{"compound": "tetragonal CuNiYSi2", "space_group": "I-4m2", "system": "neutral Cu on the Ni site, 25-site supercell, all Δμ = 0 relative to the elemental phases", "method": "HSE06", "remark": "doubtful: it includes the strain energy of another functional's geometry", "defect formation energy [eV]": 0.55}